First-principles data

| Compound | Symmetry | System | Theory | Remark | Result |
|---|---|---|---|---|---|
| YK2SbSe4 | P2/m | P atom occupying a Se lattice site (next to 1 Sb and 2 Y), 1-in-16 replacement | r2SCAN meta-GGA | doubtful: the cells may differ in a second way, such as a distortion that only some of them made, so their differences needn't come from the stated change | substitution energy 2.46 eV |
| Hf8C3N2 | C2/m | neutral Hf-site vacancy (next to 3 C and 1 N), 26-site supercell | SCAN+rVV10 | - | electronic density of states near the Fermi level (within about 0.4 eV) 0.376 states/eV per atom |
| HfSc2P2 | P4/mbm | - | HSE12 | - | electronic density of states near the Fermi level (within about 0.2 eV) 0.546 states/eV per atom |
| FrYS2 | R-3m | - | HSE06 hybrid DFT | - | a 4.105 Å; c 24.51 Å; density 5.237 g cm⁻³; nearest-neighbor distance averaged over all atoms 2.970 Å; mean interatomic distance between yttrium and its 6 nearest neighbouring atoms 2.778 Å |
| TaCl4 | C2/m | Nb atom occupying a Ta lattice site, 1-in-12 replacement | r²SCAN+D3(BJ) | - | a 11.83 Å; b 6.765 Å; c 8.202 Å; mean dopant-site bond length (CN = 6) 2.430 Å; atomic volume change ΔΩ/Ω0 -0.007 % |
| AuAgSn4 | C2/m | As substituting for Sn, 1 in 16 | DFT (PBEsol) | - | electronic density of states near the Fermi level (within about 0.4 eV) 0.433 states/eV per atom |
| ZnSiO3 | R3m | (11-20) surface, 11.0 Å film | DFT (PBEsol) | - | computed smallest direct gap 2.807 eV |
| (100) BiYSe surface | P4/nmm | 10.6 Å thick film | r2SCAN meta-GGA | doubtful | electronic density of states near the Fermi level (within about 0.2 eV) 0.271 states/eV per atom |
| In4NP3 | - | (11-20)-oriented film, ~10 Å thick, outermost P replaced by Sb | vdW-DF3-opt1 | - | electron affinity (EA) 4.46 eV |
| Ti2Si | P31m | neutral interstitial H atom, 27-site supercell | AM05 | - | electronic density of states near the Fermi level (within about 0.4 eV) 0.657 states/eV per atom |
| IrLaSiN | P4/nmm | Sb atom occupying an Ir lattice site, 1-in-8 replacement | r²SCAN+rVV10 | - | electronic density of states near the Fermi level (within about 0.4 eV) 0.302 states/eV per atom |
| (010) Ga2Ba3Ge2 surface | Immm | 5.0 Å thick film | WC | - | work function Φ 0.30 eV |
| (100) In3Pt2Y2 surface | C2/m | 9.5 Å thick film | DFT (PBEsol) | - | work function Φ 3.78 eV |
| (110) AgPd2W surface | P4/mmm | 3.9 Å thick film | r²SCAN+D3(BJ)-ATM | - | work function Φ 4.67 eV |
| AlZn2Y2 | - | (100)-oriented film, approximately 10 Å thick, indexed in the ordered unit cell, with La on the outermost Y sites | DFT (PBEsol) | - | nearest-neighbor distance averaged over all atoms 2.739 Å; distance between the outermost atomic planes 9.393 Å; separation between a replacement atom and the closest atom in the rest of the thin film 3.062 Å |
| Ni2Mo | - | (001)-oriented film, t_film ≈ 8 Å, surface ∥ parent {0001}_hex, Pt replacing the outermost Ni | DFT (PBEsol) | - | work function Φ 5.37 eV |
| ReMo2WSe8 | Pm | free-standing 2D crystal, 3 monolayers | rev-vdW-DF2 | - | electronic density of states near the Fermi level (within about 0.2 eV) 0.482 states/eV per atom |
| AlV2C MAX phase | - | Cu atom occupying an Al lattice site, 12.5% Cu doping | HISS | - | electronic density of states near the Fermi level (within about 0.4 eV) 0.406 states/eV per atom |
| CdPbBr2I2 | C2/m | - | N12 | doubtful | mean clamped-ion dielectric constant 4.946; static refractive index n(0) averaged over directions 2.224 |
| (100) Al4Ni3Ti surface | I4/mmm | 9.7 Å thick film | r2SCAN meta-GGA | - | nearest-neighbor distance averaged over all atoms 2.451 Å; height difference between the highest and lowest nuclei in the film 8.008 Å; shortest nearest-neighbor distance 2.353 Å |
| La2PdSi3 | Fmmm | neutral Si-on-Pd antisite, 24-atom cell, from the pure elements | r²SCAN+SOC | doubtful: it includes the strain energy of another functional's geometry | defect formation enthalpy ΔHf 1.38 eV |
| Ga7P3As4 | R3m | neutral As-on-Ga antisite defect (site 1 of 7), vs. pure elements, 42 atoms/cell | HSE06 hybrid DFT | doubtful: it includes the strain energy of another functional's geometry | defect formation enthalpy ΔHf 2.68 eV |
| Ni14FeSi | P4/mmm | neutral Ni-site vacancy (site 3 of 5), 32-site supercell | DFT (PBEsol) | - | electronic density of states near the Fermi level (within about 0.4 eV) 1.291 states/eV per atom; spin polarisation near the Fermi level -47.32 %; total spin moment per cell 18.03 Bohr magnetons; largest local magnetic moment (spin contribution) 2.740 Bohr magnetons |
| L12 AlPt3 | - | - | HSE06 hybrid DFT | - | volume 14.6 Å3/atom |
| Pt3TiCa2Si4 | C222 | Pd atom occupying a Pt lattice site (4-fold site), 1-in-9 replacement | DFT (PBEsol) | - | substitution energy 0.62 eV |
| NbTiHf2N4 | I-4m2 | neutral Hf-site vacancy (site 2 of 2), 32-site supercell | DFT (PBEsol) | - | electronic density of states near the Fermi level (within about 0.4 eV) 0.360 states/eV per atom |
| (11-20) SnNiMn surface | P6_3/mmc | 8.6 Å thick film | r2SCAN meta-GGA | - | γ_surf 1.12 J/m^2 |
| Pt4Rh4Mo | I4/mmm | neutral Pt-site vacancy, 27-site supercell | r2SCAN meta-GGA | - | electronic density of states near the Fermi level (within about 0.4 eV) 0.899 states/eV per atom |
| (100) PtIr2Fe surface | I-4m2 | 5.7 Å thick film | HISS | doubtful | work function Φ 5.14 eV |
| (0001) Sn4Ni2Pd surface | R-3m | 8.9 Å thick film | GAM | - | electronic density of states near the Fermi level (within about 0.2 eV) 0.640 states/eV per atom |
| MnMgBr6 | P-1 | - | r2SCAN meta-GGA | - | net spin moment 0.38 μ_B/atom |
| Cd2Hg2Mg3Zn3Se10 | Pm | - | r²SCAN50 | doubtful: it includes the strain energy of another functional's geometry | ΔH_mix relative to CdHgZn3Se5 (R3m) and CdHgMg3Se5 (R3m) 3.915 meV per atom |